{"formula": "monoclinic ZrO2", "sg": "P21/c", "case": "Ta on Zr's site next to interstitial H, charge +1, spin 1/2, about C1 symmetry, nucleus: O with 1 Ta at 2.09 Å and 3 Zr at 2.17 to 2.28 Å, 2.09 Å from the atom with the most spin", "xc": "DFT-HSE06", "remark": "this charge is never the stable one", "smallest-magnitude principal value of the ¹⁷O hyperfine tensor [MHz]": 5.86, "principal component of A(¹⁷O) with the second-largest magnitude [MHz]": 7.85, "largest-magnitude principal value of the ¹⁷O hyperfine tensor [MHz]": -15.1, "core-polarization contribution to the ¹⁷O isotropic hyperfine coupling constant [MHz]": 4.04}
{"formula": "sinoite (disilicon dinitride oxide)", "case": "boron–phosphorus complex (B_Si–P_Si), charge -1, spin 1/2, about C1 symmetry, nucleus: O with 1 Si at 1.63 Å and 1 P at 1.65 Å, 1.65 Å from the atom with the most spin", "xc": "DFT-HSE06", "remark": "this charge is never the stable one", "smallest-magnitude principal value of the ¹⁷O hyperfine tensor [MHz]": -112, "principal component of A(¹⁷O) with the second-largest magnitude [MHz]": -113, "largest-magnitude principal value of the ¹⁷O hyperfine tensor [MHz]": -157, "core-polarization contribution to the ¹⁷O isotropic hyperfine coupling constant [MHz]": 9.88}
{"formula": "α-aluminum oxide", "sg": "No. 167", "case": "yttrium–zirconium complex (Y_Al–Zr_Al), charge 0, spin 1/2, about C3 symmetry, nucleus: O with 4 Al at 1.86 to 1.99 Å, 3.39 Å from the atom with the most spin, mean of 3 alike", "xc": "DFT-HSE06", "smallest-magnitude principal value of the ¹⁷O hyperfine tensor [MHz]": -1.93, "principal component of A(¹⁷O) with the second-largest magnitude [MHz]": -1.98, "largest-magnitude principal value of the ¹⁷O hyperfine tensor [MHz]": -3.54, "core-polarization contribution to the ¹⁷O isotropic hyperfine coupling constant [MHz]": 0.20}
{"formula": "ferroelectric orthorhombic hafnia", "case": "aluminum–hydrogen complex (Al_Hf–H_i), charge -1, spin 1/2, about C1 symmetry, nucleus: O with 1 H at 0.98 Å, 1 Al at 1.95 Å and 2 Hf at 2.37 to 2.40 Å, 2.37 Å from the atom with the most spin", "xc": "DFT-HSE06", "remark": "this charge is never the stable one; the electron may be partly the host's own", "smallest-magnitude principal value of the ¹⁷O hyperfine tensor [MHz]": -37.2, "principal component of A(¹⁷O) with the second-largest magnitude [MHz]": -37.5, "largest-magnitude principal value of the ¹⁷O hyperfine tensor [MHz]": -40.6, "core-polarization contribution to the ¹⁷O isotropic hyperfine coupling constant [MHz]": -0.30}
{"formula": "rutile titanium dioxide", "sg": "No. 136", "case": "cobalt incorporated on the titanium sublattice, charge 0, spin 1/2, about C1 symmetry, nucleus: O with 2 Ti at 1.87 to 2.07 Å and 1 Co at 1.89 Å, 1.89 Å from the atom with the most spin", "xc": "DFT-HSE06", "remark": "a lower, rearranged state exists", "smallest-magnitude principal value of the ¹⁷O hyperfine tensor [MHz]": -2.78, "principal component of A(¹⁷O) with the second-largest magnitude [MHz]": 13.4, "largest-magnitude principal value of the ¹⁷O hyperfine tensor [MHz]": -13.9, "core-polarization contribution to the ¹⁷O isotropic hyperfine coupling constant [MHz]": -2.72}
{"formula": "ordered Hf0.5Zr0.5O2", "sg": "No. 7", "case": "gold incorporated on the hafnium sublattice, polar orthorhombic phase, Hf and Zr in alternate (001) planes, charge 0, spin 1/2, about C1 symmetry, nucleus: O with 2 Hf at 2.04 to 2.12 Å and 1 Zr at 2.16 Å, 2.52 Å from the atom with the most spin", "xc": "DFT-HSE06", "smallest-magnitude principal value of the ¹⁷O hyperfine tensor [MHz]": -1.69, "principal component of A(¹⁷O) with the second-largest magnitude [MHz]": -1.86, "largest-magnitude principal value of the ¹⁷O hyperfine tensor [MHz]": -28.9, "core-polarization contribution to the ¹⁷O isotropic hyperfine coupling constant [MHz]": 7.59}
{"formula": "rutile germania", "sg": "No. 136", "case": "aluminum–nitrogen complex (Al_Ge–N_O), charge +1, spin 1/2, about C1 symmetry, nucleus: O with 1 N at 1.42 Å, 1 Al at 1.97 Å and 1 Ge at 2.03 Å, 1.42 Å from the atom with the most spin", "xc": "DFT-HSE06", "remark": "this charge is never the stable one", "smallest-magnitude principal value of the ¹⁷O hyperfine tensor [MHz]": 3.18, "principal component of A(¹⁷O) with the second-largest magnitude [MHz]": 7.79, "largest-magnitude principal value of the ¹⁷O hyperfine tensor [MHz]": -38.6, "core-polarization contribution to the ¹⁷O isotropic hyperfine coupling constant [MHz]": 8.50}
{"formula": "alpha-quartz SiO2", "sg": "P3221", "case": "S on O's site next to S on O's site, charge +1, spin 1/2, about C2 symmetry, nucleus: O with 2 Si at 1.61 to 1.62 Å, 3.38 Å from the atom with the most spin, mean of 2 alike", "xc": "DFT-HSE06", "smallest-magnitude principal value of the ¹⁷O hyperfine tensor [MHz]": -1.95, "principal component of A(¹⁷O) with the second-largest magnitude [MHz]": -1.96, "largest-magnitude principal value of the ¹⁷O hyperfine tensor [MHz]": -4.18, "core-polarization contribution to the ¹⁷O isotropic hyperfine coupling constant [MHz]": 0.46}
{"formula": "magnesium oxide", "case": "technetium incorporated on the magnesium sublattice, charge +3, spin 1, about D4h symmetry, nucleus: O with 1 Tc at 2.01 Å and 5 Mg at 2.16 to 2.28 Å, 2.01 Å from the atom with the most spin, mean of 2 alike", "xc": "DFT-HSE06", "smallest-magnitude principal value of the ¹⁷O hyperfine tensor [MHz]": 6.40, "principal component of A(¹⁷O) with the second-largest magnitude [MHz]": -8.00, "largest-magnitude principal value of the ¹⁷O hyperfine tensor [MHz]": -8.00, "core-polarization contribution to the ¹⁷O isotropic hyperfine coupling constant [MHz]": 6.22}
{"formula": "hexagonal lanthana", "sg": "No. 164", "case": "fluorine–zirconium complex (F_O–Zr_La), charge +1, spin 1/2, on the O site with 6 La at a mean 2.73 Å, about C1 symmetry, nucleus: O with 1 Zr at 2.14 Å and 3 La at 2.31 to 2.37 Å, 2.14 Å from the atom with the most spin", "xc": "DFT-HSE06", "smallest-magnitude principal value of the ¹⁷O hyperfine tensor [MHz]": -0.42, "principal component of A(¹⁷O) with the second-largest magnitude [MHz]": -0.56, "largest-magnitude principal value of the ¹⁷O hyperfine tensor [MHz]": -19.1, "core-polarization contribution to the ¹⁷O isotropic hyperfine coupling constant [MHz]": 4.68}
{"formula": "beta-gallium(III) oxide", "case": "aluminum–magnesium complex (Al_Ga–Mg_Ga), charge +1, spin 1, on the Ga site with 6 O at a mean 2.00 Å and the Ga site with 6 O at a mean 2.00 Å, about C1 symmetry, nucleus: O with 2 Ga at 1.86 to 1.87 Å and 1 Al at 1.88 Å, 5.12 Å from the atom with the most spin", "xc": "DFT-HSE06", "smallest-magnitude principal value of the ¹⁷O hyperfine tensor [MHz]": -0.23, "principal component of A(¹⁷O) with the second-largest magnitude [MHz]": -0.26, "largest-magnitude principal value of the ¹⁷O hyperfine tensor [MHz]": -15.1, "core-polarization contribution to the ¹⁷O isotropic hyperfine coupling constant [MHz]": 4.06}
{"formula": "C-type yttria", "case": "zinc incorporated on the yttrium sublattice, charge +1, spin 1, on the Y site with 6 O at a mean 2.28 Å, about C2 symmetry, nucleus: O with 4 Y at 2.24 to 2.38 Å, 2.8 Å from the atom with the most spin, mean of 2 alike", "xc": "DFT-HSE06", "remark": "a lower, rearranged state exists", "smallest-magnitude principal value of the ¹⁷O hyperfine tensor [MHz]": -0.49, "principal component of A(¹⁷O) with the second-largest magnitude [MHz]": -0.57, "largest-magnitude principal value of the ¹⁷O hyperfine tensor [MHz]": -18.9, "core-polarization contribution to the ¹⁷O isotropic hyperfine coupling constant [MHz]": 5.22}
{"formula": "aluminum nitride", "case": "hafnium–oxygen complex (Hf_Al–O_N), charge -1, spin 1/2, about Cs symmetry, nucleus: O with 3 Al at 1.78 to 1.94 Å and 1 Hf at 2.08 Å, part of the defect, 2.08 Å from the atom with the most spin", "xc": "DFT-HSE06", "smallest-magnitude principal value of the ¹⁷O hyperfine tensor [MHz]": -2.88, "principal component of A(¹⁷O) with the second-largest magnitude [MHz]": 6.11, "largest-magnitude principal value of the ¹⁷O hyperfine tensor [MHz]": 8.67, "core-polarization contribution to the ¹⁷O isotropic hyperfine coupling constant [MHz]": 1.41}
{"formula": "zircon-type ZrSiO4", "case": "nitrogen–vacancy complex (N_O–Vac_O), charge +2, spin 1/2, about Cs symmetry, nucleus: O with 1 Si at 1.63 Å and 2 Zr at 2.15 to 2.21 Å, 2.97 Å from the atom with the most spin, mean of 2 alike", "xc": "DFT-HSE06", "smallest-magnitude principal value of the ¹⁷O hyperfine tensor [MHz]": -0.22, "principal component of A(¹⁷O) with the second-largest magnitude [MHz]": -0.31, "largest-magnitude principal value of the ¹⁷O hyperfine tensor [MHz]": -3.79, "core-polarization contribution to the ¹⁷O isotropic hyperfine coupling constant [MHz]": 0.70}
{"formula": "gallium arsenide", "case": "oxygen–hydrogen complex (O_As–H_i), charge +1, spin 1/2, about Cs symmetry, nucleus: O with 1 H at 0.99 Å and 2 Ga at 2.02 to 2.03 Å, part of the defect, 3.24 Å from the atom with the most spin", "xc": "DFT-HSE06", "remark": "this charge is never the stable one", "smallest-magnitude principal value of the ¹⁷O hyperfine tensor [MHz]": -82.4, "principal component of A(¹⁷O) with the second-largest magnitude [MHz]": -82.5, "largest-magnitude principal value of the ¹⁷O hyperfine tensor [MHz]": -111, "core-polarization contribution to the ¹⁷O isotropic hyperfine coupling constant [MHz]": 6.04}
{"formula": "rutile tin dioxide", "case": "iridium incorporated on the tin sublattice, charge +2, spin 1/2, about D2h symmetry, nucleus: O with 3 Sn at 2.05 to 2.08 Å, 3.8 Å from the atom with the most spin, mean of 4 alike", "xc": "DFT-HSE06", "smallest-magnitude principal value of the ¹⁷O hyperfine tensor [MHz]": -1.21, "principal component of A(¹⁷O) with the second-largest magnitude [MHz]": -1.81, "largest-magnitude principal value of the ¹⁷O hyperfine tensor [MHz]": -5.16, "core-polarization contribution to the ¹⁷O isotropic hyperfine coupling constant [MHz]": 0.92}
{"formula": "tetragonal STO", "case": "osmium incorporated on the titanium sublattice, charge -1, spin 1/2, about C4h symmetry, nucleus: O with 2 Ti at 1.94 to 1.98 Å and 2 Sr at 2.67 to 2.70 Å, 4.26 Å from the atom with the most spin, mean of 4 alike", "xc": "DFT-HSE06", "remark": "some of the distortion may be the host's own", "smallest-magnitude principal value of the ¹⁷O hyperfine tensor [MHz]": 0.02, "principal component of A(¹⁷O) with the second-largest magnitude [MHz]": 0.05, "largest-magnitude principal value of the ¹⁷O hyperfine tensor [MHz]": -1.68, "core-polarization contribution to the ¹⁷O isotropic hyperfine coupling constant [MHz]": 0.29}
{"formula": "monoclinic IGZO", "sg": "No. 10", "case": "lithium–magnesium complex (Li_Zn–Mg_Zn), Ga and Zn ordered in rows, charge +1, spin 1, about Cs symmetry, nucleus: O with 1 Li at 1.92 Å and 3 In at 2.14 to 2.15 Å, 2.84 Å from the atom with the most spin", "xc": "DFT-HSE06", "smallest-magnitude principal value of the ¹⁷O hyperfine tensor [MHz]": 0.45, "principal component of A(¹⁷O) with the second-largest magnitude [MHz]": -6.95, "largest-magnitude principal value of the ¹⁷O hyperfine tensor [MHz]": -10.9, "core-polarization contribution to the ¹⁷O isotropic hyperfine coupling constant [MHz]": 5.10}
{"formula": "zircon-type hafnium silicate", "case": "phosphorus–yttrium complex (P_Si–Y_Hf), charge -1, spin 1/2, about C1 symmetry, nucleus: O with 1 P at 1.68 Å and 2 Hf at 2.11 to 2.18 Å, 1.68 Å from the atom with the most spin", "xc": "DFT-HSE06", "remark": "this charge is never the stable one", "smallest-magnitude principal value of the ¹⁷O hyperfine tensor [MHz]": -111, "principal component of A(¹⁷O) with the second-largest magnitude [MHz]": -113, "largest-magnitude principal value of the ¹⁷O hyperfine tensor [MHz]": -191, "core-polarization contribution to the ¹⁷O isotropic hyperfine coupling constant [MHz]": 19.6}
{"formula": "zinc oxide", "case": "ruthenium incorporated on the zinc sublattice, charge 0, spin 2, about Cs symmetry, nucleus: O with 4 Zn at 1.97 to 1.98 Å, 3.59 Å from the atom with the most spin", "xc": "DFT-HSE06", "smallest-magnitude principal value of the ¹⁷O hyperfine tensor [MHz]": -0.17, "principal component of A(¹⁷O) with the second-largest magnitude [MHz]": -0.21, "largest-magnitude principal value of the ¹⁷O hyperfine tensor [MHz]": -1.18, "core-polarization contribution to the ¹⁷O isotropic hyperfine coupling constant [MHz]": 0.10}